Calculated properties

Q: What does r²SCAN give for CoNi₂W (Cmcm, orthorhombic)?
A: The field gradient Vzz (W) is -8.02 ×10²¹ V/m², the field gradient's asymmetry (W) is 0.22, the field gradient Vzz (Co) is 2.32 ×10²¹ V/m², the field gradient's asymmetry (Co) is 0.72, the quadrupole coupling size (Co) is 23.6 MHz and the highest NQR line (Co) is 4.77 MHz.

Task: estimate the r²SCAN result for ScCuBi2 (P4/nmm).
Answer: field gradient Vzz (Sc) -0.94 ×10²¹ V/m², field gradient's asymmetry (Sc) 0.00, quadrupole coupling size (Sc) 5.00 MHz and highest NQR line (Sc) 1.07 MHz